Si substituting for Al at the Σ3 (112)[1-10] symmetric tilt grain boundary in CsCl-type NiAl, 1.24 solute atoms per nm² by r²SCAN (remark: not checked against measurements) → segregation energy from the same sort of site in bulk NiAl (negative if bound) at the most stable site -0.09 eV